Simulation summary

Na4Al3Ge3O12Br (space group P-43n, cubic); r²SCAN; ν of the strongest IR band 849 1/cm; integrated molar absorption coefficient of the strongest IR band 6702 km/mol; total infrared intensity 11140 km/mol; highest polar LO phonon frequency 932 1/cm
calcium sulfide (Ca6S5) (space group C2/m, monoclinic); r2SCAN+rVV10 and r2SCAN; ν of the strongest IR band 243 1/cm; integrated molar absorption coefficient of the strongest IR band 1184 km/mol; total infrared intensity 5144 km/mol; highest polar LO phonon frequency 325 1/cm
gadolinium copper iron oxide (GdCu3Fe4O12) (space group Im-3, cubic); r2SCAN+U and HSE06; ν of the strongest IR band 492 1/cm; integrated molar absorption coefficient of the strongest IR band 11588 km/mol; total infrared intensity 19357 km/mol; highest polar LO phonon frequency 653 1/cm
SeS (space group P212121, orthorhombic); r2SCAN+rVV10 and r2SCAN; ν of the strongest IR band 298 1/cm; integrated molar absorption coefficient of the strongest IR band 10.7 km/mol; total infrared intensity 43.6 km/mol; highest polar LO phonon frequency 393 1/cm